Relaxed structures from a DFT study of these cases:
- an O vacancy with added NH near the interface of SiO2 on the polar faces of 4H-SiC
- an O vacancy near the interface of SiO2 on the polar faces of 4H-SiC

They can include metastable forms and reference structures, such as a clean host or a free molecule. Learned potentials proposed many of the starting structures, and made any amorphous part.

A periodic cell (C91H9NO62Si120, charge -1, net moment 1 μB), relaxed in r2SCAN:
283
Lattice="11.0972 0 0 -0.4268 11.089 0 -0.8096 0.6209 25.9901" pbc="T T T"
C 4.051 4.655 0.523
C 4.925 1.639 0.647
C 1.905 2.373 0.643
Si 0.583 3.698 0.625
C 9.919 3.052 0.681
C 6.145 6.872 0.712
C 3.159 7.641 0.662
C 8.26 9.041 0.711
C 2.296 10.574 0.75
C 10.829 0.141 0.752
C 7.918 1.029 0.778
C 7.011 3.901 0.803
C 9.2 6.056 0.789
C 0.167 8.313 0.817
C 5.287 9.823 0.789
C 1.059 5.4 1.028
Si 3.603 2.913 1.23
Si 5.728 5.14 1.317
Si 2.777 5.885 1.266
Si 7.861 7.319 1.338
Si 4.867 8.098 1.348
Si 7.013 10.327 1.296
Si 1.438 0.704 1.365
Si 6.575 2.185 1.379
Si 8.733 4.324 1.387
Si 1.877 8.838 1.358
Si 9.972 9.527 1.379
Si 4.014 11.053 1.361
Si 9.621 1.405 1.477
Si -0.22 6.599 1.459
C 1.457 0.697 3.248
C 3.608 2.918 3.158
C 5.727 5.132 3.216
C 2.789 5.876 3.2
C 7.876 7.332 3.231
C 4.878 8.091 3.233
C 1.897 8.828 3.245
C 7.025 10.326 3.208
C 4.024 11.052 3.243
C 9.594 1.419 3.317
C 6.579 2.171 3.259
C 0.616 3.638 3.288
C 8.736 4.372 3.262
C -0.241 6.61 3.32
C 9.99 9.549 3.263
Si 3.169 1.203 3.848
Si 5.293 3.407 3.85
Si 2.295 4.138 3.804
Si 6.592 8.586 3.841
Si 6.16 0.447 3.867
Si 0.213 1.968 3.887
Si 8.297 2.656 3.889
Si 10.473 4.841 3.871
Si 7.446 5.605 3.855
Si 4.461 6.363 3.864
Si 1.491 7.088 3.865
Si 9.577 7.828 3.899
Si 3.6 9.325 3.871
Si 0.611 10.058 3.876
Si 8.724 10.786 3.893
C 2.351 4.145 5.748
C 6.59 8.583 5.746
C 6.164 0.434 5.763
C 3.179 1.192 5.761
C 0.194 1.907 5.795
C 8.295 2.651 5.776
C 5.308 3.4 5.755
C 10.434 4.876 5.779
C 7.443 5.614 5.755
C 4.465 6.367 5.762
C 1.491 7.092 5.765
C 9.577 7.834 5.785
C 3.605 9.321 5.77
C 0.618 10.05 5.778
C 8.72 10.779 5.781
Si 1.472 0.692 6.399
Si 9.583 1.417 6.385
Si 6.585 2.158 6.378
Si 3.606 2.916 6.389
Si 0.637 3.647 6.362
Si 8.733 4.382 6.375
Si 5.733 5.128 6.372
Si 2.763 5.857 6.387
Si -0.223 6.594 6.374
Si 7.864 7.345 6.37
Si 4.886 8.088 6.383
Si 1.902 8.816 6.393
Si 10.007 9.555 6.4
Si 7.015 10.297 6.396
Si 4.03 11.047 6.392
C 1.48 0.688 8.3
C 9.576 1.41 8.267
C 6.582 2.144 8.269
C 3.614 2.901 8.297
C 0.644 3.645 8.262
C 8.73 4.374 8.262
C 5.729 5.127 8.261
C 2.76 5.861 8.294
C -0.214 6.601 8.26
C 7.862 7.349 8.252
C 4.888 8.085 8.282
C 1.906 8.817 8.29
C 10.011 9.556 8.292
C 7.015 10.298 8.295
C 4.034 11.039 8.296
Si 6.995 3.874 8.848
Si 9.163 6.13 8.836
Si 7.876 0.936 8.92
Si 4.883 1.67 8.944
Si 1.908 2.42 8.927
Si 10.042 3.125 8.855
Si 4.033 4.625 8.924
Si 1.052 5.362 8.913
Si 6.165 6.848 8.899
Si 3.188 7.584 8.923
Si 0.198 8.319 8.908
Si 8.298 9.063 8.909
Si 5.309 9.804 8.928
Si 2.33 10.542 8.921
Si -0.663 11.286 8.914
C 10.053 3.109 10.724
C 6.987 3.862 10.704
C 9.163 6.133 10.69
C 7.88 0.937 10.838
C 1.909 2.424 10.842
C 4.04 4.623 10.838
C 1.053 5.357 10.832
C 6.167 6.844 10.801
C 3.194 7.584 10.835
C 0.195 8.311 10.805
C 8.298 9.059 10.809
C 5.312 9.8 10.838
C 2.328 10.54 10.816
C -0.666 11.29 10.813
C 4.883 1.664 10.879
Si 8.735 4.368 11.116
Si 1.474 0.69 11.422
Si 5.773 5.106 11.402
Si -0.255 6.575 11.407
Si 7.884 7.313 11.4
Si 1.898 8.815 11.43
Si 10.015 9.558 11.408
Si 7.024 10.293 11.45
Si 9.59 1.44 11.463
Si 6.608 2.177 11.462
Si 3.603 2.914 11.507
Si 0.605 3.635 11.465
Si 2.766 5.859 11.463
Si 4.903 8.075 11.473
Si 4.022 11.013 11.487
C 8.742 4.349 12.843
C 1.48 0.688 13.285
C 5.819 5.09 13.286
C -0.282 6.545 13.314
C 7.904 7.282 13.301
C 1.882 8.808 13.31
C 10.019 9.57 13.283
C 7.026 10.288 13.342
C 6.623 2.185 13.402
C 0.569 3.636 13.427
C 2.788 5.871 13.373
C 4.923 8.067 13.422
C 4.021 10.992 13.412
C 9.588 1.464 13.452
C 3.587 2.929 13.476
Si 7.64 5.45 13.815
Si 8.359 2.89 13.901
Si 10.199 4.805 13.868
Si 4.558 6.31 13.936
Si 1.423 7.084 13.91
Si 9.6 7.826 13.862
Si 0.621 10.055 13.902
Si 8.732 10.788 13.949
Si 6.172 0.433 13.969
Si 3.166 1.156 13.98
Si 0.23 1.885 14.012
Si 5.351 3.422 13.976
Si 2.255 4.204 14.046
Si 6.666 8.537 13.979
Si 3.561 9.229 14.044
C 8.722 4.42 15.168
H 1.261 7.157 15.357
O 9.545 7.954 15.496
O 6.059 0.407 15.586
O 2.962 1.031 15.617
O 5.514 3.631 15.613
O 4.802 6.176 15.569
O 6.993 8.57 15.616
O 0.673 10.216 15.552
O 8.736 10.526 15.585
O 0.437 1.666 15.678
O 2.017 4.482 15.666
O 3.337 8.959 15.668
Si 8.492 9.013 16.149
Si 1.535 0.546 16.244
H 8.702 4.46 16.254
Si 5.201 4.927 16.533
Si 6.241 0.714 17.143
H 10.414 1.73 17.098
Si 2.417 5.142 17.094
O 2.449 6.757 17.097
Si 3.094 8.249 17.119
O 7.462 1.756 17.298
O 3.898 4.591 17.429
O 6.298 5.287 17.66
O 8.765 8.948 17.717
O 4.906 1.412 17.752
O 4.558 8.162 17.79
O 1.217 11.488 17.848
O 10.022 1.487 17.949
O 6.114 10.376 17.864
O 2.11 9.101 18.084
O 1.509 4.577 18.304
Si 8.613 2.112 18.377
O 8.727 3.735 18.501
Si 5.599 9.045 18.64
O 8.963 6.447 18.67
Si 8.409 7.953 18.937
Si 1.486 10.312 18.962
Si 4.591 2.192 19.14
O 6.795 8.039 19.055
O 3.033 2.592 19.238
Si 5.915 5.019 19.255
O 5.534 3.457 19.388
Si 8.729 5.042 19.461
Si 1.918 3.687 19.609
H 4.864 5.902 19.749
O 0.09 9.972 19.695
O 8.159 1.397 19.758
O 4.864 9.545 19.973
O 0.571 2.944 20.11
O 7.264 5.206 20.133
O 2.52 10.668 20.177
O 4.987 1.152 20.303
O 9.08 8.519 20.278
O 9.848 4.819 20.595
Si 4.073 10.752 20.679
O 2.479 4.654 20.818
Si -0.994 9.629 20.85
Si -0.468 3.536 21.217
Si 8.679 1.117 21.262
O 9.242 10.921 21.307
O 9.573 2.416 21.659
O 1.035 6.654 21.76
Si 1.684 5.211 22.126
O -0.253 8.954 22.125
O 7.358 0.909 22.192
O 4.533 10.638 22.224
O 0.488 4.127 22.39
Si 0.137 7.538 22.791
Si 5.628 11.518 23.061
O 9.896 6.678 23.152
O 2.516 5.457 23.499
O 5.215 1.59 23.764
O 8.352 4.408 24.007
O 1.077 7.757 24.112
O 4.098 3.695 24.247
O 2.68 1.509 24.335
O 9.532 1.999 24.262
Si 9.413 5.659 24.334
O 5.054 6.001 24.306
O 3.879 8.173 24.294
O 6.652 8.243 24.304
O 2.212 10.027 24.297
O 8.706 10.351 24.342
O 6.155 10.654 24.304
O -0.042 11.376 24.312
H 0.563 5.176 24.564
Si 3.671 5.173 24.629
Si 4.097 2.188 24.752
Si 5.283 7.52 24.841
Si 2.365 8.501 24.8
N -0.32 4.826 24.906
Si 7.304 9.67 24.854
Si 1.458 11.309 24.896
Si 9.571 11.661 24.88
Si 8.554 3.097 24.98
O 8.616 6.695 25.334
O 7.252 2.105 25.35
H 1.224 2.8 25.558
H 6.225 4.51 25.699
H -0.666 8.87 25.713
H 4.451 10.445 25.686

A periodic cell (C91H9NO62Si120, charge +1, net moment 1 μB), relaxed in r2SCAN:
283
Lattice="11.0972 0 0 -0.4268 11.089 0 -0.8096 0.6209 25.9901" pbc="T T T"
C 1.378 4.973 0.299
C 4.129 4.599 0.518
C 4.951 1.607 0.632
C 3.147 7.6 0.634
C 7.967 1.047 0.736
C 6.112 6.867 0.688
C 8.246 9.039 0.699
C 2.319 10.52 0.746
C 10.844 0.126 0.759
C 1.945 2.284 0.754
C 10.032 3.061 0.802
C 7.046 3.869 0.777
C 8.981 6.092 0.829
C 0.145 8.347 0.766
C 5.291 9.803 0.777
Si 3.671 2.86 1.242
Si 2.867 5.817 1.191
Si 5.772 5.117 1.301
Si 10.664 6.693 1.301
Si 4.854 8.083 1.339
Si 1.877 8.797 1.343
Si 7.015 10.33 1.272
Si 1.466 0.597 1.393
Si 6.599 2.163 1.35
Si 0.657 3.448 1.355
Si 8.718 4.312 1.424
Si 7.753 7.366 1.384
Si 9.945 9.536 1.378
Si 4.029 11.025 1.357
Si 9.63 1.365 1.505
C 2.765 5.825 3.112
C 6.594 2.14 3.234
C 3.631 2.88 3.159
C 0.641 3.61 3.211
C 5.736 5.104 3.195
C -0.227 6.54 3.159
C 7.85 7.325 3.247
C 4.87 8.066 3.217
C 1.892 8.791 3.218
C 9.989 9.518 3.25
C 7.025 10.311 3.19
C 4.029 11.023 3.234
C 1.469 0.648 3.26
C 9.601 1.381 3.331
C 8.729 4.341 3.274
Si 5.317 3.377 3.849
Si 2.359 4.111 3.816
Si 4.459 6.335 3.831
Si 1.489 7.053 3.807
Si 6.163 0.422 3.867
Si 3.188 1.163 3.861
Si 0.212 1.881 3.911
Si 8.293 2.619 3.902
Si 10.445 4.831 3.853
Si 7.434 5.59 3.867
Si 9.57 7.796 3.86
Si 6.577 8.577 3.855
Si 3.597 9.296 3.866
Si 0.61 10.011 3.884
Si 8.716 10.745 3.906
C 5.314 3.373 5.743
C 2.346 4.114 5.72
C 10.449 4.842 5.735
C 7.441 5.588 5.747
C 4.454 6.335 5.726
C 1.483 7.057 5.709
C 9.59 7.79 5.743
C 6.585 8.562 5.743
C 6.166 0.409 5.754
C 3.184 1.163 5.757
C 0.203 1.894 5.78
C 8.295 2.621 5.772
C 3.601 9.294 5.755
C 0.618 10.02 5.769
C 8.721 10.746 5.779
Si 1.482 0.66 6.404
Si 9.579 1.388 6.39
Si 6.584 2.129 6.387
Si 3.614 2.883 6.39
Si 0.642 3.623 6.376
Si 8.731 4.353 6.37
Si 5.729 5.103 6.369
Si 2.759 5.835 6.374
Si -0.215 6.566 6.362
Si 7.865 7.32 6.363
Si 4.88 8.06 6.38
Si 1.902 8.784 6.383
Si 10.009 9.52 6.397
Si 7.012 10.273 6.407
Si 4.034 11.016 6.397
C 8.736 4.352 8.243
C 5.727 5.106 8.246
C -0.212 6.574 8.236
C 7.865 7.328 8.235
C 1.478 0.663 8.288
C 9.58 1.385 8.258
C 6.582 2.121 8.264
C 3.614 2.88 8.284
C 0.645 3.623 8.251
C 2.757 5.836 8.271
C 4.886 8.058 8.268
C 1.905 8.786 8.272
C 10.01 9.525 8.277
C 7.014 10.275 8.291
C 4.034 11.014 8.288
Si 6.995 3.853 8.844
Si 9.164 6.108 8.831
Si 7.876 0.913 8.925
Si 4.882 1.646 8.947
Si 1.91 2.395 8.928
Si 10.041 3.101 8.856
Si 4.033 4.604 8.922
Si 1.053 5.341 8.913
Si 6.166 6.827 8.895
Si 3.188 7.559 8.921
Si 0.198 8.293 8.904
Si 8.297 9.04 8.912
Si 5.308 9.778 8.932
Si 2.331 10.514 8.919
Si -0.664 11.258 8.913
C 10.053 3.091 10.715
C 6.987 3.844 10.692
C 9.164 6.115 10.678
C 7.88 0.918 10.832
C 1.908 2.404 10.832
C 4.038 4.605 10.827
C 1.052 5.338 10.821
C 6.168 6.825 10.79
C 3.193 7.562 10.825
C 0.194 8.289 10.793
C 8.297 9.04 10.804
C 5.31 9.779 10.833
C 2.327 10.518 10.806
C -0.667 11.268 10.802
C 4.881 1.646 10.873
Si 8.734 4.35 11.115
Si 1.473 0.669 11.419
Si 5.772 5.088 11.4
Si -0.256 6.556 11.408
Si 7.883 7.294 11.402
Si 1.897 8.793 11.43
Si 10.015 9.537 11.408
Si 9.589 1.421 11.463
Si 6.607 2.159 11.462
Si 3.601 2.897 11.51
Si 0.605 3.617 11.467
Si 2.765 5.838 11.466
Si 4.903 8.055 11.476
Si 7.021 10.275 11.454
Si 4.022 10.993 11.49
C 8.741 4.335 12.838
C 1.479 0.672 13.276
C 5.816 5.075 13.28
C -0.283 6.529 13.31
C 7.902 7.267 13.298
C 1.88 8.791 13.304
C 10.018 9.554 13.277
C 7.022 10.276 13.343
C 9.587 1.448 13.44
C 6.621 2.172 13.393
C 0.567 3.622 13.421
C 2.784 5.853 13.372
C 4.921 8.049 13.418
C 4.021 10.976 13.412
C 3.584 2.916 13.472
Si 7.637 5.433 13.814
Si 8.357 2.875 13.896
Si 10.197 4.789 13.867
Si 4.556 6.293 13.939
Si 1.422 7.068 13.912
Si 9.598 7.811 13.864
Si 0.62 10.04 13.901
Si 8.732 10.774 13.945
Si 6.17 0.425 13.981
Si 3.165 1.142 13.976
Si 0.228 1.869 14.006
Si 5.349 3.408 13.976
Si 6.664 8.523 13.982
Si 3.558 9.211 14.046
Si 2.249 4.191 14.059
C 8.72 4.402 15.164
H 1.262 7.142 15.359
O 9.541 7.946 15.496
O 0.674 10.208 15.548
O 6.054 0.443 15.598
O 2.961 1.023 15.609
O 5.514 3.617 15.608
O 4.794 6.156 15.569
O 6.993 8.565 15.616
O 8.739 10.521 15.578
O 0.433 1.656 15.668
O 1.997 4.475 15.678
O 3.329 8.938 15.664
Si 8.493 9.01 16.149
Si 1.535 0.541 16.238
H 8.7 4.444 16.25
Si 5.191 4.906 16.537
H 10.403 1.75 17.096
Si 2.406 5.127 17.115
O 2.452 6.743 17.112
Si 3.086 8.241 17.125
Si 6.221 0.757 17.16
O 7.445 1.8 17.326
O 3.886 4.558 17.429
O 6.283 5.274 17.666
O 8.769 8.966 17.717
O 4.884 1.459 17.773
O 4.55 8.182 17.797
O 1.226 11.501 17.842
O 6.087 10.414 17.878
O 10.018 1.535 17.958
O 2.097 9.1 18.08
Si 8.611 2.163 18.387
O 1.508 4.583 18.351
O 8.742 3.783 18.54
Si 5.589 9.07 18.643
O 8.969 6.49 18.721
Si 8.401 7.994 18.951
Si 1.489 10.322 18.952
O 6.789 8.068 19.053
Si 4.564 2.22 19.173
O 3.003 2.613 19.329
Si 5.892 5.042 19.263
O 5.501 3.487 19.44
Si 8.712 5.086 19.503
Si 1.886 3.715 19.679
H 4.839 5.939 19.733
O 0.083 10.007 19.679
O 8.166 1.46 19.78
O 4.868 9.553 19.994
O 7.235 5.242 20.15
O 0.531 3.012 20.231
O 2.517 10.668 20.18
O 4.98 1.165 20.32
O 9.05 8.595 20.295
O 9.8 4.884 20.681
Si 4.069 10.761 20.68
Si -1.004 9.701 20.829
O 2.421 4.682 20.907
Si 8.674 1.175 21.276
Si -0.52 3.611 21.321
O 9.267 11.003 21.322
O 9.514 2.487 21.752
O 0.982 6.693 21.81
O -0.258 9.038 22.119
O 7.36 0.928 22.211
Si 1.632 5.255 22.203
O 4.526 10.658 22.24
O 0.406 4.215 22.542
Si 0.159 7.658 22.806
Si 5.62 11.547 23.052
O 9.932 6.864 23.362
O 2.505 5.528 23.555
O 5.222 1.624 23.778
O 1.103 7.88 24.109
O 4.074 3.7 24.216
O 8.935 4.511 24.18
O 6.599 8.338 24.225
O 9.785 2.059 24.328
O 5.103 5.989 24.301
O 3.897 8.139 24.262
O 2.36 10.082 24.32
O 8.684 10.399 24.34
O 6.142 10.747 24.349
O -0.011 11.239 24.334
O 2.631 1.555 24.363
Si 3.703 5.183 24.605
Si 9.382 6.025 24.601
Si 4.079 2.199 24.731
Si 5.309 7.524 24.804
Si 2.421 8.537 24.775
Si 7.272 9.72 24.832
Si 1.494 11.298 24.893
Si 9.624 11.639 24.881
Si 8.817 3.133 25.068
O 7.46 2.162 25.33
H 0.982 5.075 25.422
O 8.118 6.705 25.357
H 1.056 2.882 25.65
H 6.27 4.489 25.673
H -0.672 8.982 25.661
H 4.451 10.435 25.674
N -0.583 6.274 25.984

A periodic cell (C91H9NO62Si120, charge -2), relaxed in r2SCAN:
283
Lattice="11.0972 0 0 -0.4268 11.089 0 -0.8096 0.6209 25.9901" pbc="T T T"
Si 0.617 3.769 0.443
C 4.048 4.665 0.526
C 1.903 2.392 0.621
C 4.926 1.645 0.658
C 9.933 3.071 0.678
C 6.145 6.88 0.725
C 3.156 7.651 0.67
C 8.263 9.051 0.722
C 10.826 0.156 0.763
C 7.92 1.039 0.796
C 7.015 3.912 0.821
C 9.211 6.057 0.8
C 0.166 8.325 0.836
C 5.287 9.831 0.802
C 2.292 10.592 0.761
C 1.04 5.434 0.89
Si 3.595 2.933 1.229
Si 2.7 5.874 1.235
Si 5.718 5.147 1.323
Si 7.872 7.318 1.338
Si 7.014 10.335 1.307
Si 1.434 0.733 1.369
Si 6.576 2.197 1.39
Si 8.748 4.33 1.398
Si -0.174 6.567 1.443
Si 4.857 8.101 1.355
Si 1.875 8.844 1.362
Si 9.979 9.535 1.389
Si 4.012 11.062 1.369
Si 9.631 1.434 1.483
C 3.606 2.925 3.163
C 5.726 5.138 3.226
C 2.791 5.882 3.202
C 7.879 7.336 3.236
C 4.878 8.097 3.243
C 7.025 10.331 3.219
C 1.456 0.705 3.257
C 9.594 1.425 3.33
C 6.579 2.178 3.272
C 8.738 4.376 3.276
C -0.242 6.615 3.326
C 1.897 8.834 3.254
C 9.99 9.557 3.274
C 4.023 11.059 3.254
C 0.616 3.634 3.382
Si 2.29 4.151 3.806
Si 6.593 8.586 3.842
Si 6.159 0.452 3.871
Si 3.166 1.213 3.851
Si 0.212 1.975 3.907
Si 8.3 2.663 3.896
Si 5.289 3.414 3.852
Si 10.479 4.849 3.879
Si 7.447 5.609 3.857
Si 4.45 6.365 3.863
Si 1.49 7.083 3.861
Si 9.585 7.827 3.898
Si 3.598 9.328 3.873
Si 0.613 10.064 3.877
Si 8.725 10.793 3.897
C 6.164 0.438 5.772
C 3.177 1.197 5.771
C 0.191 1.896 5.819
C 8.297 2.655 5.789
C 5.31 3.404 5.764
C 2.361 4.152 5.764
C 10.427 4.886 5.797
C 7.442 5.619 5.763
C 4.467 6.372 5.772
C 1.492 7.095 5.774
C 9.576 7.84 5.794
C 6.591 8.586 5.753
C 3.606 9.325 5.779
C 0.619 10.051 5.786
C 8.719 10.782 5.79
Si 0.637 3.649 6.346
Si 1.47 0.691 6.407
Si 9.583 1.417 6.394
Si 6.586 2.162 6.381
Si 3.607 2.922 6.393
Si 8.734 4.388 6.38
Si 5.733 5.134 6.373
Si 2.766 5.861 6.39
Si -0.224 6.599 6.375
Si 7.866 7.349 6.371
Si 4.887 8.09 6.384
Si 1.902 8.816 6.392
Si 10.007 9.559 6.401
Si 7.015 10.3 6.397
Si 4.029 11.051 6.393
C 1.482 0.689 8.313
C 9.574 1.411 8.28
C 6.582 2.146 8.278
C 3.616 2.902 8.308
C 0.644 3.647 8.265
C 8.729 4.376 8.274
C 5.73 5.128 8.268
C 2.761 5.865 8.304
C -0.212 6.606 8.269
C 7.862 7.351 8.259
C 4.889 8.087 8.289
C 1.907 8.82 8.298
C 10.013 9.559 8.3
C 7.016 10.3 8.303
C 4.035 11.041 8.304
Si 9.165 6.131 8.838
Si 7.876 0.938 8.924
Si 4.883 1.671 8.946
Si 1.908 2.423 8.927
Si 10.044 3.127 8.856
Si 6.996 3.875 8.852
Si 4.034 4.627 8.925
Si 1.053 5.362 8.912
Si 6.165 6.85 8.9
Si 3.188 7.587 8.925
Si 0.199 8.321 8.91
Si 8.299 9.065 8.91
Si 5.31 9.805 8.93
Si 2.331 10.544 8.925
Si -0.662 11.289 8.917
C 10.054 3.11 10.73
C 6.987 3.862 10.712
C 9.164 6.134 10.696
C 7.881 0.937 10.847
C 1.91 2.425 10.849
C 4.041 4.625 10.844
C 1.054 5.358 10.837
C 6.168 6.845 10.806
C 3.196 7.586 10.841
C 0.197 8.313 10.812
C 8.3 9.06 10.815
C 5.313 9.801 10.844
C 2.329 10.54 10.823
C -0.665 11.29 10.821
C 4.885 1.665 10.886
Si 8.736 4.368 11.118
Si 1.476 0.692 11.424
Si 5.774 5.106 11.404
Si -0.254 6.576 11.407
Si 7.885 7.314 11.401
Si 1.9 8.816 11.433
Si 10.017 9.559 11.411
Si 9.591 1.441 11.465
Si 6.609 2.177 11.466
Si 3.605 2.914 11.507
Si 0.607 3.636 11.466
Si 2.767 5.86 11.462
Si 4.904 8.076 11.473
Si 7.026 10.293 11.451
Si 4.023 11.014 11.488
C 8.743 4.349 12.847
C 1.481 0.688 13.29
C 5.82 5.09 13.291
C -0.28 6.545 13.316
C 7.906 7.282 13.304
C 1.883 8.808 13.315
C 10.02 9.57 13.289
C 7.028 10.287 13.345
C 6.624 2.184 13.41
C 0.57 3.636 13.431
C 2.79 5.872 13.376
C 4.924 8.068 13.425
C 4.021 10.992 13.414
C 9.589 1.463 13.461
C 3.589 2.929 13.48
Si 7.642 5.45 13.818
Si 8.361 2.89 13.905
Si 10.201 4.805 13.87
Si 4.56 6.311 13.936
Si 1.425 7.083 13.911
Si 9.602 7.824 13.863
Si 0.622 10.055 13.905
Si 6.173 0.429 13.969
Si 3.167 1.157 13.982
Si 0.232 1.885 14.016
Si 5.352 3.421 13.98
Si 2.258 4.204 14.042
Si 6.667 8.535 13.979
Si 3.563 9.23 14.045
Si 8.733 10.786 13.953
C 8.725 4.42 15.172
H 1.261 7.157 15.357
O 9.547 7.95 15.498
O 6.055 0.386 15.586
O 2.964 1.03 15.62
O 5.513 3.632 15.618
O 4.807 6.181 15.571
O 6.993 8.563 15.618
O 0.675 10.215 15.557
O 8.736 10.52 15.591
O 0.44 1.666 15.684
O 2.027 4.481 15.662
O 3.344 8.965 15.671
Si 1.538 0.545 16.247
Si 8.491 9.005 16.15
H 8.705 4.46 16.258
Si 5.206 4.931 16.534
Si 6.243 0.692 17.14
H 10.412 1.711 17.096
Si 2.422 5.148 17.086
O 2.45 6.762 17.09
Si 3.099 8.251 17.119
O 7.458 1.741 17.288
O 3.903 4.603 17.432
O 6.304 5.289 17.662
O 8.762 8.929 17.719
O 4.907 1.382 17.752
O 4.561 8.153 17.792
O 10.012 1.454 17.94
O 6.127 10.357 17.862
O 1.218 11.483 17.851
O 2.115 9.099 18.085
O 1.507 4.581 18.285
Si 8.607 2.084 18.371
O 8.724 3.707 18.493
Si 5.603 9.033 18.644
O 8.959 6.42 18.656
Si 8.41 7.927 18.935
Si 1.484 10.306 18.966
Si 4.595 2.177 19.131
O 6.796 8.024 19.062
O 3.042 2.593 19.206
Si 5.923 5.003 19.255
O 5.549 3.437 19.363
Si 8.734 5.016 19.453
Si 1.922 3.683 19.583
O 8.149 1.364 19.747
O 0.085 9.96 19.687
H 4.871 5.877 19.76
O 0.572 2.906 20.031
O 4.863 9.545 19.969
O 7.273 5.182 20.132
O 2.517 10.66 20.181
O 4.977 1.148 20.305
O 9.095 8.478 20.27
O 9.862 4.779 20.575
Si 4.07 10.746 20.685
O 2.468 4.643 20.794
Si -0.987 9.594 20.851
Si -0.451 3.479 21.158
Si 8.672 1.078 21.253
O 9.224 10.875 21.292
O 9.593 2.367 21.623
O 0.982 6.587 21.762
Si 1.684 5.174 22.134
O -0.234 8.925 22.111
O 7.353 0.892 22.183
O 4.534 10.628 22.225
O 0.531 4.019 22.326
Si 0.128 7.504 22.807
O 9.843 6.708 23.143
Si 5.626 11.511 23.07
O 2.57 5.441 23.447
O 5.211 1.586 23.757
O 8.297 4.404 23.975
H -0.225 3.907 24.081
O 1.106 7.76 24.078
O 2.689 1.513 24.337
O 9.505 2.015 24.268
O 4.124 3.698 24.263
Si 9.414 5.633 24.307
O 5.049 6.014 24.317
O 3.887 8.2 24.306
O 6.664 8.242 24.325
O 2.196 10.035 24.305
O 8.706 10.369 24.35
O 6.156 10.648 24.306
O -0.046 11.418 24.318
Si 3.666 5.175 24.636
N -0.312 4.695 24.708
Si 4.106 2.193 24.765
Si 2.361 8.506 24.81
Si 5.282 7.528 24.858
Si 7.311 9.674 24.87
Si 1.455 11.321 24.909
Si 9.564 11.682 24.897
Si 8.518 3.122 24.993
O 8.652 6.644 25.348
O 7.229 2.111 25.362
H 1.284 2.772 25.556
H 6.226 4.523 25.716
H -0.664 8.87 25.732
H 4.448 10.45 25.699
